DFT results

## HfRhGe in No. 189
DFT (r2SCAN) results
electrons per atom (filled shells, Ge 4p): 3.0
band centre from the Fermi level (filled shells, Ge 4p): -3.93 eV